Meep, on r2SCAN+U with the gap of HSE06 gives O3-type NaCrO2 (gap: HSE06, wavelength: 216, period: 87, width: 26, height: 131) an extinction ratio of the wire-grid polariser at a wavelength of 216 nm of 8.7 dB and a wire-grid polarizer transmittance at 216 nm of 73 %.